1. ordered ZnTe$_{0.5}$Se$_{0.5}$ (P-4m2): r2SCAN mean lattice thermal conductivity at 300 K 13.11 W/(m K), lattice thermal conductivity across the c axis at 300 K 13.28 W/(m K), lattice thermal conductivity along the c axis at 300 K 12.77 W/(m K), mean lattice thermal conductivity at 300 K with a single isotope of each element 13.68 W/(m K)